When purple plague (AuAl₂) (in the unit cell of AuGa₂) is calculated with AM05+SOC, the calculated band gap is 0.00 eV. Experimentally, unstrained AuAl2 (Fm-3m) has a band gap of 0 eV (a metal, no gap).
We ran DFT (LDA) on Cr₂CuScS₄ (P4/mmm) (under 2.5 GPa) and found that its calculated band gap is 0.00 eV.